Computed values

When TaNbV2N4 (Pmm2) is calculated with r²SCAN, the average volume per atom is 9.7 Å³ per atom. When Cs2SrPb2Se4 (C2/m) is calculated with r²SCAN, the average volume per atom is 37.1 Å³ per atom.